{"compound": "an O vacancy with added NH near the interface of amorphous Al2O3 on amorphous InGaZnO4", "system": "0.2 Å into the amorphous InGaZnO4 from interface 1", "method": "HSE06", "remark": "one site in one model; a metastable level; the glass itself may hold the carrier; the passivant doesn't stay bonded at the defect; includes a wider rearrangement of the stack; an unsure charge correction; this method missed its lab check", "ε(+5/+4) − E_VBM, a-InGaZnO4 [eV]": 1.97}
{"compound": "Zn_Si substitutional defect near the amorphous SiO2–amorphous InGaZnO4 interface, model 2", "system": "a-SiO2 side, 5.7 Å from interface 2, site with 4 O nearest neighbors", "method": "r2SCAN", "remark": "one site in one model; involves a charge at which the stack's own anions bond to each other; not converged with the cell's size; the same calculation in HSE06 missed its lab check", "ε(0/-1) − E_VBM, a-InGaZnO4 [eV]": 0.64}